Calculated properties

intermetallic AuSn₄, (001) slab, about 10 Å thick, with Sb for the outermost Sn; PBEsol (remark: doubtful); DOS near EF (about ±0.2 eV): 0.338 states/eV per atom
indium gallium arsenide In₂GaAs₃ in Cm, monoclinic; SevenNet-l3i5 (machine-learned potential); V/N: 28 Å^3/atom
zirconium oxide ZrO₂, (001) slab, about 8 Å thick; HSE06@PBE; electron affinity: 1.4 eV
ordered Zn₀.₇₅Cd₀.₂₅O in P-43m, cubic; LDA (remark: doubtful: the gap is so narrow that the bands may be inverted); electron effective mass: 0.05 m_0
barium lead titanium oxide BaPbTi₂O₆ in I4mm, tetragonal; LDA; formation enthalpy: -3.0 eV atom⁻¹
ordered In₀.₅AlGa₀.₅O₃ in R3, rhombohedral; LDA (remark: doubtful: it includes the strain energy of another functional's geometry); alloy formation enthalpy from the R3 parent compounds InAl₃O₆ and InGa₃O₆: 13.56 meV per atom
SnPb2S3 in Immm, (100) surface, 8.3 Å film; PBEsol; average distance from each atom to its closest neighbor: 2.664 Å; geometric slab thickness excluding atomic radii: 6.403 Å; smallest interatomic separation: 2.604 Å
GeSe₂ in P-3m1, trigonal, ultrathin sheet, 2 layers; PBE+D3(BJ); cleaving energy: 0.4 J/m^2